Calculated properties

Q: What does VASP (PBE, full mesh) give for tellurium impurity in 4-µm-thick silicon with a doping concentration of 1×10^16 cm^-3?
A: The first trap level above E$_v$ is 0.518 eV, the last defect level's depth below E$_c$ is 0.352 eV and the common logarithm of the dark current is -17.3 A/cm².